Simulation summary

We ran PBE on hcp Rb (P63/mmc) and found that its elastic stiffness coefficient c33 is 5.19 GPa and its elastic stiffness coefficient c44 is 0.80 GPa.
We ran HSE06 on Cs4PdNiSb4 (C2/m, no. 12) and found that its calculated Eg is 1.2 eV.